Formula  Case  Functional  Remark  Result
product complex of the gas-phase protolysis Ru(EtCp)(dmpd) + N2H4 → Ru(NH2NH)(EtCp) + Hdmpd  singlet; Hdmpd: 2,4-dimethyl-1,3-pentadiene, dmpd: 2,4-dimethylpentadienyl  ωB97X-D3(BJ)  -  entropy at 298 K and 1 bar relative to the separated reactants -174.7 J/(mol K); total Hirshfeld charge on the first reactant's atoms -0.01 e
the product complex of the gas-phase silylation InCl3 + SiH4 → In(SiH3)Cl2 + HCl  singlet  ωB97X-D3(BJ)  -  entropy at 298 K and 1 bar relative to the separated reactants -97.2 J/(mol K); total Hirshfeld charge on the first reactant's atoms -0.15 e
reactant complex of the gas-phase abstraction Ru(dmpd)2 + H → Ru(CH3C(CH2)CHC(CH2)CH2)(dmpd) + H2  doublet; dmpd: 2,4-dimethylpentadienyl  ωB97X-D3(BJ)  -  entropy at 298 K and 1 bar relative to the separated reactants -77.7 J/(mol K); Ru-H distance (additional bond between the two reactants) 1.57 Å; Ru-H Mayer bond order (additional bond between the two reactants) 0.82; total Hirshfeld charge on the first reactant's atoms 0.05 e; net spin population on the first reactant's atoms 0.99
product complex of the gas-phase protolysis Rh(C2H4)2Cp + HI → Rh(C2H4)2I + CpH  singlet  ωB97X-D3(BJ)  -  entropy at 298 K and 1 bar relative to the separated reactants -160.5 J/(mol K); total Hirshfeld charge on the first reactant's atoms 0.30 e
precursor complex for the gas-phase SiCl(CH3)3 + SiH2 → CH3SiH2SiCl(CH3)CH3 insertion  singlet  ωB97X-D3(BJ)  -  entropy at 298 K and 1 bar relative to the separated reactants -125.0 J/(mol K); Cl-Si distance (additional bond between the two reactants) 2.47 Å; Cl-Si Mayer bond order (additional bond between the two reactants) 0.44; total Hirshfeld charge on the first reactant's atoms 0.24 e
reactant complex of the gas-phase ligand exchange Ir(MeCp)(chd) + AlH3 → IrH(chd) + AlH2(MeCp)  singlet; chd: 1,3-cyclohexadiene  ωB97X-D3(BJ)  -  entropy at 298 K and 1 bar relative to the separated reactants -157.7 J/(mol K); Ir-Al distance (additional bond between the two reactants) 2.79 Å; Ir-Al Mayer bond order (additional bond between the two reactants) 0.35; total Hirshfeld charge on the first reactant's atoms 0.37 e
pre-reactive complex for the oxidative addition reaction W(CO)5 + H2O → WH(OH)(CO)5 in the gas phase  singlet  ωB97X-D3(BJ)  -  entropy at 298 K and 1 bar relative to the separated reactants -124.8 J/(mol K); total Hirshfeld charge on the first reactant's atoms -0.23 e
reactant complex of the gas-phase oxygen transfer Ru(PhEt) + N2O → RuO(PhEt) + N2  triplet; PhEt: ethylbenzene  ωB97X-D3(BJ) (ωB97X-V for some structures)  -  entropy at 298 K and 1 bar relative to the separated reactants -152.1 J/(mol K)
reactant complex of the gas-phase ligand exchange Nb((CH3)3CN)(N(CH3)2)3 + BH3 → NbH((CH3)3CN)(N(CH3)2)2 + BH2N(CH3)2  singlet  ωB97X-D3(BJ)  -  entropy at 298 K and 1 bar relative to the separated reactants -162.3 J/(mol K); Nb-B distance (additional bond between the two reactants) 2.54 Å; Nb-B Mayer bond order (additional bond between the two reactants) 0.18; N-B distance (additional bond between the two reactants) 1.56 Å; N-B Mayer bond order (additional bond between the two reactants) 0.65; total Hirshfeld charge on the first reactant's atoms 0.35 e
reactant complex of the gas-phase abstraction Nb((CH3)3CN)(N(CH3)2)3 + H → Nb(CH3C(CH2)(CH3)N)(N(CH3)2)3 + H2  doublet  ωB97X-D3(BJ)  -  entropy at 298 K and 1 bar relative to the separated reactants -89.0 J/(mol K); Nb-H distance (additional bond between the two reactants) 1.84 Å; Nb-H Mayer bond order (additional bond between the two reactants) 0.78; total Hirshfeld charge on the first reactant's atoms 0.15 e; net spin population on the first reactant's atoms 0.89
reactant complex of the gas-phase ligand exchange Ni(tmeda)Cl2 + AlH3 → NiH(tmeda)Cl + AlH2Cl  triplet; tmeda: tetramethylethylenediamine  ωB97X-D3(BJ)  -  entropy at 298 K and 1 bar relative to the separated reactants -148.6 J/(mol K); total Hirshfeld charge on the first reactant's atoms 0.34 e; net spin population on the first reactant's atoms 2.00
the reactant complex of the gas-phase oxidative addition CoCp(CO) + N2H4 → Co(NH2)2Cp(CO)  triplet  ωB97X-D3(BJ)  -  entropy at 298 K and 1 bar relative to the separated reactants -143.7 J/(mol K); total Hirshfeld charge on the first reactant's atoms -0.19 e; net spin population on the first reactant's atoms 1.95
post-reaction complex of the gas-phase protolysis Rh(CH2CHCH2)3 + HCOOH → Rh(CH2CHCH2)2(HCOO) + CH3CHCH2  singlet  ωB97X-D3(BJ)  -  entropy at 298 K and 1 bar relative to the separated reactants -135.9 J/(mol K); total Hirshfeld charge on the first reactant's atoms 0.34 e
the reactant complex of the gas-phase ligand exchange SnCl4 + AlI3 → SnCl3I + AlClI2  singlet  ωB97X-D3(BJ)  -  entropy at 298 K and 1 bar relative to the separated reactants -151.5 J/(mol K); total Hirshfeld charge on the first reactant's atoms -0.01 e
reactant complex of the gas-phase reaction Si(CH3)3(N(CH3)2) + SiF(OH)(OSiH3)2 → Si(CH3)3(OSiF(OSiH3)2) + HN(CH3)2  singlet; second reactant: a molecular model of a silanol beside a fluoride; surface modeled: silica  ωB97X-D3(BJ)  -  entropy at 298 K and 1 bar relative to the separated reactants -205.3 J/(mol K); total Hirshfeld charge on the first reactant's atoms 0.18 e
pre-reactive complex for the oxidative addition reaction Co(CO)2(NO) + HI → CoHI(CO)2(NO) in the gas phase  singlet  ωB97X-D3(BJ)  spin-contaminated  entropy at 298 K and 1 bar relative to the separated reactants -128.2 J/(mol K); total Hirshfeld charge on the first reactant's atoms -0.22 e; magnitude of the net spin population on the first reactant's atoms 0.02